| Crystal | Symmetry | System | Method | Remark | Result |
|---|---|---|---|---|---|
| Li3YAs2 | #164 | (11-20)-oriented surface, 12.6 Å thin film | DFT (LDA) | doubtful: it includes the strain energy of another functional's geometry | γ_surf 1.02 J/m^2 |
| Ca5Bi3 | #193 | germanium at the bismuth position (GeBi), 1-in-12 replacement | r2SCAN+SOC | doubtful: it includes the strain energy of another functional's geometry | ΔE_sub 0.66 eV |
| ThCdNAs | R-3m | neutral Cd-on-Th antisite, 32-atom cell | mTASK | doubtful | calculated largest eigenvalue gap in the neighborhood of the Fermi level 1.226 eV |
| Ti3AlC | #63 | neutral missing titanium atom (VTi) (15-fold site), relative to the pure elements, supercell of 30 atoms | PET-OMat-S (machine-learned potential) | - | formation enthalpy 3.91 eV |
| LiZnPO4 | #82 | (100)-oriented surface, 11.8 Å thin film | optB88-vdW | - | conduction band minimum below the vacuum level 3.72 eV |
| γ-H2CdO2 | - | silver at the cadmium position (AgCd), 1-in-6 replacement | PBEsol+D3 | doubtful: it includes the strain energy of another functional's geometry | ΔE_sub 2.65 eV |
| AcCuF6 | R-3m | (11-20) surface, 10.7 Å film | DFT (r2SCAN) | - | magnetic moment per atom 0.25 μ_B/atom |
| InAlAsSb | Pmn21 | (110) surface, 15.0 Å film | hybrid DFT (HSE06) | - | calculated Eg^dir 1.527 eV |
| SrPb2O2Cl2 | C2/m | - | rVV10 | - | calculated Eg^dir 2.322 eV |
| Mg3Zn3S4Se2 | #156 | aluminum at the zinc position (AlZn) (site 2 of 3), 1-in-12 replacement | DFT (LDA) | doubtful: the moment doesn't fit the electron count, so bands are partly filled on this k-mesh | calculated largest eigenvalue gap in the neighborhood of the Fermi level 1.496 eV; calculated energy separation between the highest filled and lowest empty states 0.000 eV |
| BiSbP2Te6 | #8 | - | OFR2 | doubtful: it includes the strain energy of another functional's geometry | ΔHf 0.01 eV/atom |
| KTl2Br3 | #71 | (010)-oriented surface, 16.4 Å thin film | DFT (LDA) | - | calculated Eg^dir 2.860 eV |